* ZnNbF6 (#149): DFT (r2SCAN) lattice constant a 4.954 angstrom, c-axis lattice parameter 4.797 angstrom
* Rb2InBiI6 (#146): DFT-PBEsol heat of formation -1.05 eV/atom
* Y4CS3 (#139), Cl_S defect (site 1 of 2), 1 in every 12 substituted: DFT (LDA) N(E) within ~0.4 eV of EF 0.324 states/eV per atom
* FeIr3 (P4/mmm), Ca substituting for Fe, 1 in 8: MACE-MPA-0 (machine-learned potential) substitution energy 0.71 eV
* La2Pt2Au (P4/mbm): vdW-DF2 (remark: doubtful: it includes the strain energy of another functional's geometry) heat of formation -1.21 eV/atom
* Ti3MoCo2 (101) surface (#123), 8.6-Å-thick slab: DFT (r2SCAN) average nearest-neighbor distance 2.473 angstrom, extent of the slab's atomic coordinates along the surface normal 7.327 angstrom, closest atom–atom distance 2.341 angstrom
* RhSbS3, Ni substituting for Rh in a sheet, 1 in 8: DFT-PBEsol work function Φ 5.11 eV
* Au4SiGeO6 (#1): M05 strong-absorption onset (α = 10 μm⁻¹) 4.649 eV, optical reflectivity at a wavelength of 589 nm 13.34 %, n at 589 nm 2.151, k at 589 nm 0.000, n at 193 nm 2.366, k at 193 nm 1.081